First-principles data

- BaBi2O4 (R-3m), sheet, 3 layers: TASK valence band maximum below the vacuum level 4.45 eV